Calculated properties

Sr6CaZr(BO3)6 (R-3), holes by r2SCAN+SOC (remark: The holes are so heavy that they may hop rather than move in bands, which the calculation assumes) -> maximum power factor per unit relaxation time (PF/τ) at 300 K 7.6 ×10¹⁰ W/(m K² s), maximum power factor per unit relaxation time (PF/τ) at 600 K 7.8 ×10¹⁰ W/(m K² s), maximum power factor per unit relaxation time (PF/τ) at 900 K 7.7 ×10¹⁰ W/(m K² s)
TiSiO₄ (F-43m), electron transport by HSE06+SOC -> maximum power factor per unit relaxation time (PF/τ) at 300 K 18 ×10¹⁰ W/(m K² s), maximum power factor per unit relaxation time (PF/τ) at 600 K 29 ×10¹⁰ W/(m K² s), maximum power factor per unit relaxation time (PF/τ) at 900 K 31 ×10¹⁰ W/(m K² s)
NaScS₂ (R-3m), hole-type charge carriers by r2SCAN+SOC -> maximum power factor per unit relaxation time (PF/τ) at 300 K 11 ×10¹⁰ W/(m K² s), maximum power factor per unit relaxation time (PF/τ) at 600 K 28 ×10¹⁰ W/(m K² s), maximum power factor per unit relaxation time (PF/τ) at 900 K 47 ×10¹⁰ W/(m K² s)
AuSbO3 (C2/m), electrons by r2SCAN+SOC (remark: The undoped crystal's own electrons and holes change the coefficient by 10 μV/K or more up to 10²⁰ per cm³ at 300 K, up to 10²⁰ at 600 K and up to 10²⁰ at 900 K, and the second set's often at heavier doping and lower temperature too. Those values hang on the overlap, and on giving electrons and holes the same relaxation time. r2SCAN can close a real gap. HSE06 gives these bands a gap of 0.44 eV) -> maximum power factor per unit relaxation time (PF/τ) at 300 K 3.9 ×10¹⁰ W/(m K² s), maximum power factor per unit relaxation time (PF/τ) at 600 K 7.4 ×10¹⁰ W/(m K² s), maximum power factor per unit relaxation time (PF/τ) at 900 K 12 ×10¹⁰ W/(m K² s)
Sr₃Al₂Ge₂ (Immm), electron transport by r2SCAN+SOC (remark: The undoped crystal's own electrons and holes change the coefficient by 10 μV/K or more up to 10²¹ per cm³ at 300 K, up to 10²¹ at 600 K and up to 10²¹ at 900 K, and the second set's often at heavier doping and lower temperature too. Those values hang on the overlap, and on giving electrons and holes the same relaxation time. r2SCAN can close a real gap. HSE06 gives these bands no gap) -> maximum power factor per unit relaxation time (PF/τ) at 300 K 0.041 ×10¹⁰ W/(m K² s), maximum power factor per unit relaxation time (PF/τ) at 600 K 0.25 ×10¹⁰ W/(m K² s), maximum power factor per unit relaxation time (PF/τ) at 900 K 0.77 ×10¹⁰ W/(m K² s)
MgZrN2 (R-3m), electrons by HSE06+SOC -> maximum power factor per unit relaxation time (PF/τ) at 300 K 11 ×10¹⁰ W/(m K² s), maximum power factor per unit relaxation time (PF/τ) at 600 K 29 ×10¹⁰ W/(m K² s), maximum power factor per unit relaxation time (PF/τ) at 900 K 53 ×10¹⁰ W/(m K² s)
ZnBeS2 (Cm), electrons by r2SCAN+SOC -> maximum power factor per unit relaxation time (PF/τ) at 300 K 8.8 ×10¹⁰ W/(m K² s), maximum power factor per unit relaxation time (PF/τ) at 600 K 26 ×10¹⁰ W/(m K² s), maximum power factor per unit relaxation time (PF/τ) at 900 K 46 ×10¹⁰ W/(m K² s)
RhSbAs (P2₁/c), hole-type charge carriers by r2SCAN+SOC (remark: The undoped crystal's own electrons and holes change the coefficient by 10 μV/K or more up to 10¹⁹ per cm³ at 600 K and up to 10²⁰ at 900 K, and the second set's often at heavier doping and lower temperature too. Those values hang on the gap, and on giving electrons and holes the same relaxation time. r2SCAN usually makes a gap too narrow. HSE06 gives these bands a gap of 0.59 eV) -> peak relaxation-time-normalized power factor at 300 K with S at least 100 μV K⁻¹ in absolute value 26 ×10¹⁰ W/(m K² s)
CsBr₃ (Pnma), electron transport by HSE06+SOC (remark: The electrons are so heavy that they may hop rather than move in bands, which the calculation assumes) -> maximum power factor per unit relaxation time (PF/τ) at 300 K 6.2 ×10¹⁰ W/(m K² s), maximum power factor per unit relaxation time (PF/τ) at 600 K 5.3 ×10¹⁰ W/(m K² s), maximum power factor per unit relaxation time (PF/τ) at 900 K 4.1 ×10¹⁰ W/(m K² s)
Sr₂CaP₄ (Fdd2), electron transport by r2SCAN+SOC (remark: The undoped crystal's own electrons and holes change the coefficient by 10 μV/K or more up to 10¹⁸ per cm³ at 900 K, and the second set's often at heavier doping and lower temperature too. Those values hang on the gap, and on giving electrons and holes the same relaxation time. r2SCAN usually makes a gap too narrow. HSE06 gives these bands a gap of 1.50 eV) -> maximum power factor per unit relaxation time (PF/τ) at 300 K 11 ×10¹⁰ W/(m K² s), maximum power factor per unit relaxation time (PF/τ) at 600 K 28 ×10¹⁰ W/(m K² s), maximum power factor per unit relaxation time (PF/τ) at 900 K 41 ×10¹⁰ W/(m K² s)
CaGe(PO4)2 (C2/c), electrons by r2SCAN+SOC -> maximum power factor per unit relaxation time (PF/τ) at 300 K 6.0 ×10¹⁰ W/(m K² s), maximum power factor per unit relaxation time (PF/τ) at 600 K 17 ×10¹⁰ W/(m K² s), maximum power factor per unit relaxation time (PF/τ) at 900 K 28 ×10¹⁰ W/(m K² s)
SrAgP (P6₃/mmc), hole-type charge carriers by r2SCAN+SOC (remark: The undoped crystal's own electrons and holes change the coefficient by 10 μV/K or more up to 10¹⁸ per cm³ at 600 K and up to 10¹⁹ at 900 K, and the second set's often at heavier doping and lower temperature too. Those values hang on the gap, and on giving electrons and holes the same relaxation time. r2SCAN usually makes a gap too narrow. HSE06 gives these bands a gap of 0.89 eV) -> maximum power factor per unit relaxation time (PF/τ) at 300 K 5.3 ×10¹⁰ W/(m K² s), maximum power factor per unit relaxation time (PF/τ) at 600 K 14 ×10¹⁰ W/(m K² s), maximum power factor per unit relaxation time (PF/τ) at 900 K 26 ×10¹⁰ W/(m K² s)
SeO2 (P42/mbc), holes by HSE06+SOC -> maximum power factor per unit relaxation time (PF/τ) at 300 K 11 ×10¹⁰ W/(m K² s), maximum power factor per unit relaxation time (PF/τ) at 600 K 28 ×10¹⁰ W/(m K² s), maximum power factor per unit relaxation time (PF/τ) at 900 K 41 ×10¹⁰ W/(m K² s)
orthorhombic LiBH₄, hole-type charge carriers by HSE06+SOC -> maximum power factor per unit relaxation time (PF/τ) at 300 K 21 ×10¹⁰ W/(m K² s), maximum power factor per unit relaxation time (PF/τ) at 600 K 44 ×10¹⁰ W/(m K² s), maximum power factor per unit relaxation time (PF/τ) at 900 K 54 ×10¹⁰ W/(m K² s)
PdSe₆Br₂ (P-1), electron transport by r2SCAN+SOC (remark: The undoped crystal's own electrons and holes change the coefficient by 10 μV/K or more up to 10¹⁹ per cm³ at 900 K, and the second set's often at heavier doping and lower temperature too. Those values hang on the gap, and on giving electrons and holes the same relaxation time. r2SCAN usually makes a gap too narrow. HSE06 gives these bands a gap of 1.60 eV) -> maximum power factor per unit relaxation time (PF/τ) at 300 K 24 ×10¹⁰ W/(m K² s), maximum power factor per unit relaxation time (PF/τ) at 600 K 41 ×10¹⁰ W/(m K² s), maximum power factor per unit relaxation time (PF/τ) at 900 K 44 ×10¹⁰ W/(m K² s)
GaNbO₄ (Pnc2), hole-type charge carriers by r2SCAN+SOC -> maximum power factor per unit relaxation time (PF/τ) at 300 K 15 ×10¹⁰ W/(m K² s), maximum power factor per unit relaxation time (PF/τ) at 600 K 26 ×10¹⁰ W/(m K² s), maximum power factor per unit relaxation time (PF/τ) at 900 K 35 ×10¹⁰ W/(m K² s)
Mg₂SnSiP₄ (I-4), electron transport by HSE06+SOC -> peak relaxation-time-normalized power factor at 300 K with S at least 100 μV K⁻¹ in absolute value 7.7 ×10¹⁰ W/(m K² s), peak relaxation-time-normalized power factor at 600 K with S at least 100 μV K⁻¹ in absolute value 28 ×10¹⁰ W/(m K² s)
Ca₃Ta₄O₁₂F₂ (R-3m), electron transport by r2SCAN+SOC -> maximum power factor per unit relaxation time (PF/τ) at 300 K 13 ×10¹⁰ W/(m K² s), maximum power factor per unit relaxation time (PF/τ) at 600 K 24 ×10¹⁰ W/(m K² s), maximum power factor per unit relaxation time (PF/τ) at 900 K 27 ×10¹⁰ W/(m K² s)
BaZn₂Si₂O₇ (Cmcm), electron transport by r2SCAN+SOC -> maximum power factor per unit relaxation time (PF/τ) at 300 K 2.7 ×10¹⁰ W/(m K² s), maximum power factor per unit relaxation time (PF/τ) at 600 K 7.5 ×10¹⁰ W/(m K² s), maximum power factor per unit relaxation time (PF/τ) at 900 K 14 ×10¹⁰ W/(m K² s)
AgGaGeSe₄ (I-4), electron transport by r2SCAN+SOC -> peak relaxation-time-normalized power factor at 300 K with S at least 100 μV K⁻¹ in absolute value 1.7 ×10¹⁰ W/(m K² s), peak relaxation-time-normalized power factor at 600 K with S at least 100 μV K⁻¹ in absolute value 18 ×10¹⁰ W/(m K² s)
ZnAl₂B₂₈ (P1), electron transport by HSE06+SOC -> maximum power factor per unit relaxation time (PF/τ) at 300 K 7.7 ×10¹⁰ W/(m K² s), maximum power factor per unit relaxation time (PF/τ) at 600 K 16 ×10¹⁰ W/(m K² s), maximum power factor per unit relaxation time (PF/τ) at 900 K 20 ×10¹⁰ W/(m K² s)
Ga₃PTe₃ (Cm), electron transport by r2SCAN+SOC (remark: The undoped crystal's own electrons and holes change the coefficient by 10 μV/K or more up to 10¹⁸ per cm³ at 300 K, up to 10¹⁹ at 600 K and up to 10²⁰ at 900 K, and the second set's often at heavier doping and lower temperature too. Those values hang on the gap, and on giving electrons and holes the same relaxation time. r2SCAN usually makes a gap too narrow. HSE06 gives these bands a gap of 0.38 eV) -> maximum power factor per unit relaxation time (PF/τ) at 300 K 7.6 ×10¹⁰ W/(m K² s), maximum power factor per unit relaxation time (PF/τ) at 600 K 26 ×10¹⁰ W/(m K² s), maximum power factor per unit relaxation time (PF/τ) at 900 K 47 ×10¹⁰ W/(m K² s)
BaZnS₂ (Pnma), electron transport by r2SCAN+SOC -> peak relaxation-time-normalized power factor at 300 K with S at least 100 μV K⁻¹ in absolute value 3.2 ×10¹⁰ W/(m K² s), peak relaxation-time-normalized power factor at 600 K with S at least 100 μV K⁻¹ in absolute value 9.6 ×10¹⁰ W/(m K² s), peak relaxation-time-normalized power factor at 900 K with S at least 100 μV K⁻¹ in absolute value 23 ×10¹⁰ W/(m K² s)
Li₅NBr₂ (Immm), hole-type charge carriers by HSE06+SOC (remark: The holes are so heavy that they may hop rather than move in bands, which the calculation assumes) -> maximum power factor per unit relaxation time (PF/τ) at 300 K 18 ×10¹⁰ W/(m K² s), maximum power factor per unit relaxation time (PF/τ) at 600 K 22 ×10¹⁰ W/(m K² s), maximum power factor per unit relaxation time (PF/τ) at 900 K 23 ×10¹⁰ W/(m K² s)
wurtzite-derived Mg₂SbN₃, hole-type charge carriers by HSE06+SOC -> maximum power factor per unit relaxation time (PF/τ) at 300 K 7.4 ×10¹⁰ W/(m K² s), maximum power factor per unit relaxation time (PF/τ) at 600 K 22 ×10¹⁰ W/(m K² s), maximum power factor per unit relaxation time (PF/τ) at 900 K 36 ×10¹⁰ W/(m K² s)
AuTeI (P2₁/c), hole-type charge carriers by r2SCAN+SOC (remark: The undoped crystal's own electrons and holes change the coefficient by 10 μV/K or more up to 10¹⁸ per cm³ at 600 K and up to 10¹⁹ at 900 K, and the second set's often at heavier doping and lower temperature too. Those values hang on the gap, and on giving electrons and holes the same relaxation time. r2SCAN usually makes a gap too narrow. HSE06 gives these bands a gap of 1.15 eV) -> maximum power factor per unit relaxation time (PF/τ) at 300 K 7.5 ×10¹⁰ W/(m K² s), maximum power factor per unit relaxation time (PF/τ) at 600 K 18 ×10¹⁰ W/(m K² s), maximum power factor per unit relaxation time (PF/τ) at 900 K 23 ×10¹⁰ W/(m K² s)
Ag₂BeSiSe₄ (I-4), electron transport by r2SCAN+SOC -> maximum power factor per unit relaxation time (PF/τ) at 300 K 1.8 ×10¹⁰ W/(m K² s), maximum power factor per unit relaxation time (PF/τ) at 600 K 7.9 ×10¹⁰ W/(m K² s), maximum power factor per unit relaxation time (PF/τ) at 900 K 18 ×10¹⁰ W/(m K² s)
Ba(AsF6)F (P-1), electrons by HSE06+SOC -> maximum power factor per unit relaxation time (PF/τ) at 300 K 3.8 ×10¹⁰ W/(m K² s), maximum power factor per unit relaxation time (PF/τ) at 600 K 9.9 ×10¹⁰ W/(m K² s), maximum power factor per unit relaxation time (PF/τ) at 900 K 15 ×10¹⁰ W/(m K² s)
Mg3MoN4 (Pmn21), holes by r2SCAN+SOC -> maximum power factor per unit relaxation time (PF/τ) at 300 K 19 ×10¹⁰ W/(m K² s), maximum power factor per unit relaxation time (PF/τ) at 600 K 33 ×10¹⁰ W/(m K² s), maximum power factor per unit relaxation time (PF/τ) at 900 K 39 ×10¹⁰ W/(m K² s)
SnTe₂S₆ (C2/m), hole-type charge carriers by HSE06+SOC -> maximum power factor per unit relaxation time (PF/τ) at 300 K 25 ×10¹⁰ W/(m K² s), maximum power factor per unit relaxation time (PF/τ) at 600 K 47 ×10¹⁰ W/(m K² s), maximum power factor per unit relaxation time (PF/τ) at 900 K 66 ×10¹⁰ W/(m K² s)
TlCu₃Se₂ (C2/m), electron transport by HSE06+SOC -> peak relaxation-time-normalized power factor at 300 K with S at least 100 μV K⁻¹ in absolute value 9.5 ×10¹⁰ W/(m K² s)
CsAu₃S₂ (P-3m1), electron transport by r2SCAN+SOC -> peak relaxation-time-normalized power factor at 300 K with S at least 100 μV K⁻¹ in absolute value 11 ×10¹⁰ W/(m K² s)